First-principles data

compound; space group; theory; shear elastic modulus [GPa]; Young modulus [GPa]
NaAgZn4Sc2O8; P-3m1; DFT-r2SCAN; 46; 123
CdAs; Pbca; r2SCAN+rVV10; 27; 70
ZnSb2; Pbca; DFT-r2SCAN; 24; 62